Computed values

1. the gas-phase dissociative electron attachment e⁻ + IrO2Br → IrO2 + Br⁻: r2SCAN-D4//ωB97X-D3(BJ) (remark: not checked against measurements) thermochemical threshold at 0 K 0.01 eV